Crystal	Space group	System	Theory	Remark	Result
clean AlN(10$\bar{1}$0) surface	-	ordered monolayer of the thiol C6H5F9S (R-SH → RS* + H*, R = 1H,1H,2H,2H-perfluorohexyl, H* on a surface anion), areal density 2.16 nm⁻², 1-molecule supercell	BEEF-vdW on rev-vdW-DF2 geometries	this kind of calculation missed its lab check; such changes were mostly too negative	ΔWF upon coating (vacuum-level offset, band bending not included) -0.13 eV
bare h-La$_2$O$_3$(0001)	-	C atom (bonded to 3 H and N; one of 2 alike) of intact adsorbed SiMe3(NMe2), θ = 0.83 nm⁻²	r²SCAN ΔSCF on r²SCAN+rVV10 geometries	not checked against measurements	initial-state term of the carbon 1s core-level shift (CLS), taking carbon bonded to 3 H and N in an isolated (CH₃)₃SiN(CH₃)₂ molecule as zero 0.49 eV
a-Ta$_2$O$_5$ functionalized with OH at 4.7 groups/nm²	-	C atom (in C8H20N2OTa; bonded to N and 3 C) of the adsorbed product of the step O-Ta(NtBu)(NEt2)2* + H2O → O-Ta(NtBu)(NEt2)(OH)* + HNEt2 (earlier: Ta(NtBu)(NEt2)3 binds at O-H and loses NEt2 as HNEt2), θ = 0.79 nm⁻²	HSE06 ΔSCF on r²SCAN+rVV10 geometries	not checked against measurements; one small patch, and a learned potential made the glass; the surface is metastable, as it has a lower form; the product may have lower forms	core-level C 1s binding-energy shift (relative to C bonded to N and 3 C in gaseous Ta(NtBu)(NEt2)3) -0.43 eV
fcc Rh Σ11 (113)[1$\bar{1}$0] symmetric tilt GB with Mo at the boundary	-	solute coverage 1.19 atoms/nm²	r2SCAN meta-GGA	this method missed its lab check; the solute's site lies off the boundary plane	solute segregation energy from its most stable site in bulk Rh to the most favourable segregation site (negative for exothermic segregation) -0.01 eV
Al1 Os1	Pm$\bar{3}$m	Si diffusing by the vacancy mechanism, from substitutional Si on the Os sublattice plus an Os vacancy, the most stable pair having Si on an Al site	PBEsol on r²SCAN geometries	not checked against measurements; the host rearranges differently round the pair and the lone vacancy	solute–vacancy binding energy (positive = attractive) 0.96 eV
the reaction CH2C(CH)N* → CH2CCH* + N* on Al/Cu-terminated θ-CuAl2(101)	-	-	harmonic transition-state theory on RPBE//rev-vdW-DF2	the surface itself rearranges	200 °C forward rate constant, log10(k/s⁻¹) 4.9; 300 °C forward rate constant, log10(k/s⁻¹) 6.5; 400 °C forward rate constant, log10(k/s⁻¹) 7.7; log10 of the site-normalized backward rate constant in s⁻¹ at unit coverages, 300 °C 4.9
α-cristobalite SiO$_2$(101) with single silanols (one OH per surface Si) at 4.9 per nm²	-	reaction O-V(NMe2)3* → O-V(NMe2)(NMeCH2)* + HNMe2 (hydrogen transfer between ligands; following O-H* + V(NMe2)4 → O-V(NMe2)3* + HNMe2; the grafted V is bonded to one O of the surface), 1.63 nm² supercell	r²SCAN+rVV10	the reference surface isn't in its lowest form	q$_{Bader}$ of the reacting V atom at the TS 1.90 e; q$_{Bader}$ of the reacting N atom at the TS -1.19 e; q$_{Bader}$ of the reacting C atom at the TS 0.04 e; q$_{Bader}$ of the reacting H atom at the TS 0.33 e
bare Pt(111)	-	Cl atom (bonded to Mo, and to Pt of the surface; Cl-Mo 2.37 Å, Cl-surface Pt 2.53 Å) of intact adsorbed MoO2Cl2, coverage 0.94 per nm²	RPBE ΔSCF on r²SCAN+rVV10 geometries	not checked against measurements; partly dissociated, with a bond stretched by over 18%	Cl 2p3/2 binding energy shift relative to Cl bonded to Mo in gas-phase MoO$_2$Cl$_2$ (work function of the adsorbate-free surface added) -2.68 eV
the aqueous cleavage of the Si-O bond of SiF3-OSiH3 (a cluster model of SiO2) by water	-	1 further explicit water, in pure water, associative path	ωB97M-V/SMD//B3LYP-D4	this method missed its lab check; the change with temperature is unreliable	ΔG‡ at 80 °C (maximum rise in G from the reactants or any prior minimum) 62.4 kJ mol⁻¹; log10 of the Eyring rate constant per bond (s⁻¹) in pure water at 80 °C 3.6; ΔG‡ at 160 °C (maximum rise in G from the reactants or any prior minimum) 75.6 kJ mol⁻¹; log10 of the Eyring rate constant per bond (s⁻¹) in pure water at 160 °C 3.8
clean TiN(100) surface	-	one impact of a neutral 25 eV O atom, incident along the normal, aimed at a point 0.1 Å from the highest Ti atom, on a line that passes 0.10 Å from Ti 0.2 Å below the top and 0.10 Å from N 2.2 Å below the top, slab at 0 K, at the moment of the greatest force on the projectile	PBEsol on r²SCAN geometries	not checked against measurements; the pseudopotentials make the closest collision's repulsion too high; one trajectory, not a mean	potential energy with respect to the substrate at rest and the projectile at infinite separation 19.60 eV
amorphous Ga-Zn oxide (Ga:Zn = 1:2)	-	Ga atom (with a share of the trapped electrons; neighbours O at 1.87, 1.91 and 1.93 Å; nearest metal Zn at 2.51 Å; 1.66 Å from the defect) at an O vacancy (charge 0; the missing O was bonded to 1 Ga and 3 Zn; nearest metals Zn at 1.4 Å, Ga at 1.7 Å, Zn at 1.9 Å, Zn at 2.4 Å and Zn at 3.4 Å)	LAK ΔSCF on r²SCAN geometries	not checked against measurements; a learned potential made the glass	XPS chemical shift ΔE$_b$ of the Ga 2p level relative to its mean in the defect-free film -0.55 eV
cubic Y2O3	Ia-3	Al on Y's site next to interstitial O, charge 0, on the Y site with 6 O at 2.25 to 2.33 Å	r2SCAN meta-GGA	such values missed their lab check	O 1s BE shift vs. defect-free bulk in the initial-state approximation (single atom 2.7 Å from the defect centre, higher-valued of 2 environments at this distance) 0.14 eV; O 1s initial-state CLS (binding-energy scale, perfect-crystal reference) of one atom at a distance of 3.6 Å from the defect centre 0.00 eV; O 1s ΔBE (initial state, defective minus perfect crystal, 2-atom average at 3.9 Å from the defect center) -0.07 eV; O 1s initial-state CLS (binding-energy scale, perfect-crystal reference) of one atom at a distance of 5.1 Å from the defect centre -0.17 eV; O 1s initial-state CLS (binding-energy scale, perfect-crystal reference) of one atom at a distance of 5.5 Å from the defect centre 0.14 eV
amorphous oxide with a metal composition of In:Ga:Zn = 2:3:1	-	Ga atom (with a share of the trapped electrons; neighbours O at 1.88, 1.91 and 1.95 Å; nearest metal In at 2.65 Å; 1.81 Å from the defect) at an O vacancy (charge 0; the missing O was bonded to 1 In and 2 Ga; nearest metals In at 1.3 Å, Ga at 1.8 Å, Ga at 2.4 Å, In at 3.3 Å and Zn at 3.5 Å)	r2SCAN meta-GGA	not checked against measurements; a learned potential made the glass; with the core hole its sign may differ	initial-state Ga 1s core-level binding energy shift relative to the Ga average in the defect-free film 0.11 eV; initial-state Ga 1s core-level shift (CLS) from the same atom's binding energy in the pristine structure 0.15 eV
bare GaP (110) surface	-	reaction H2Se(g) → SeH* + H* (dissociative adsorption; SeH goes to the Ga atom and H to the P atom) at two bonded surface atoms (bare Ga and bare P), cell area 1.25 nm²	r²SCAN+rVV10	this method missed its lab check on barriers	barrier height ΔE‡ referenced to the adsorbed reactant state 0.69 eV; energy of the transition state with respect to the infinitely separated reactants -0.30 eV; activation energy of the backward reaction 1.11 eV
one Co adatom on monolayer WSe$_2$ stretched biaxially by 3%	-	-	HSE06+D3(BJ)//r²SCAN+rVV10	the same calculation in r2SCAN+rVV10 missed its lab check on metal adatoms; the adatom is metastable, as it's lower once it enters or rearranges the surface	adsorption energy referenced to the isolated gas-phase atom (negative if bound) -1.035 eV
bare amorphous Al2O3	-	surface Al atom (bonded to 3 O, and to C of the adsorbate; level with the adsorbate-free surface's top heavy atom) beside reacted SiMe3(NMe2) (split into C4H12NSi (on Al and O) and CH3 (on Al)), coverage 0.90 per nm²	r²SCAN+rVV10	one small patch, and a learned potential made the glass; other products may be lower	shortest Al–O bond length 1.72 angstrom; longest Al–O bond length 1.82 angstrom; surface–adsorbate Al–C bond length 1.97 angstrom
As-doped InP (F-43m, 6.1×10²⁰ cm⁻³, 3.12% of P sites substituted)	-	periodic dopant array, charge state q = 0, cell fixed to the undoped r2SCAN+rVV10 lattice, no SOC	TASK on r²SCAN geometries	not checked against measurements	impurity potential seen by electrons 0.90 eV from E$_C$ at a crystal momentum transfer of 0.93 Å⁻¹ (rms matrix element × V$_{cell}$) 13 eV Å³
an antiparallel bilayer of CdI2 in AbC AcB stacking	-	sites lettered from the bottom, anions in capitals	rev-vdW-DF2	not checked against measurements	electrostatic potential step Δφ across the slab (vacuum above minus below) 8.1 mV; interlayer shear frequency ω$_S$ in the rigid-layer model 11.9 cm-1; out-of-plane rigid-layer mode frequency 22.5 cm-1; ΔV (electrostatic potential averaged over atomic sites, top layer − bottom layer) 9.4 mV
N vacancy with added H near the interface of Si$_3$N$_4$ on the polar faces of Al$_{0.25}$Ga$_{0.75}$N	-	a-Si$_3$N$_4$/Al$_{0.25}$Ga$_{0.75}$N(000$\bar{1}$) N-face, interface 2, 1.4 Å into the a-Si$_3$N$_4$	HSE06 hybrid DFT	one site in one model	spin-only total magnetic moment of the supercell, charge state 0 0.00 μB; nearest-neighbour distance of the H atom (H–Si), q = 0 1.472 angstrom; IAO charge on the hydrogen atom (q = 0) -0.21 e
bare Ag(111)	-	ordered monolayer of the thiol C11H25NS (R-SH → RS* + ½ H2, R = 11-aminoundecyl), 4.63 molecules per nm², 1 per cell	r²SCAN+rVV10 on rev-vdW-DF2 geometries	not checked against measurements	WF of the uncoated surface 4.53 eV
hexagonal GaN	-	Be–Mg complex (BeGa–MgGa), μ$_{tot}$(q = +1) = 1 μB, μ$_{tot}$(q = 0) = 0 μB	r2SCAN meta-GGA	one charge is never the lowest (negative U); the spin is unsure; one charge would lose its carrier to a band; such barriers missed their lab check, and real ones can be far lower	classical barrier for electron capture at charge state +1 (configuration-coordinate diagram) 0.60 eV
one Y atom on free-standing monolayer 1H-MoSe2 with a vacancy of one Mo and all its six Se neighbours	-	-	r²SCAN+rVV10	this method missed its lab check; the empty opening is metastable	E$_{bind}$ at the most favourable binding site, free-atom reference, positive when bound 7.92 eV; saddle-point energy for permeation relative to the free atom -7.75 eV; most favourable site energy per Y atom relative to bulk Y -3.58 eV; E$_f$ of the penetration transition state (μ_Y = bulk Y) -3.42 eV; energy relative to an adatom on the pristine sheet at its deepest site -5.76 eV; transition-state energy of through-layer migration, adatom on the pristine layer as reference -5.60 eV
the reaction SiH3CH3* → CH3* + SiH3* on Si-terminated NbSi2(10-12) precovered with 5.2 I per nm²	-	1.53 nm² cell	rev-vdW-DF2	this method missed its lab check on clean surfaces' barriers; the surface itself rearranges; the layer rearranges into a higher form than its reference, and a lower one may exist; a lower path, on which other bonds change too, may exist	apparent activation energy relative to the gas-phase reactant 1.44 eV
gaseous Te(NMe2)(OH)	-	name: (dimethylamido)(hydroxo)tellurium	binary-encounter-Bethe (BEB) theory on Hartree-Fock orbitals with an ωB97M-V threshold	this method missed its lab check	maximum of the total ionization cross section σ$_{ion}$(E) for electron collisions 14.0 Å²